Simulation summary

With WC, we obtain for GeO4Zr (space group Cmmm, no. 65) a computed minimum vertical band gap of 1.164 eV.
With GGA-PBEsol, we obtain for Al2CdO4 (space group Cmcm, no. 63) a computed minimum vertical band gap of 2.826 eV.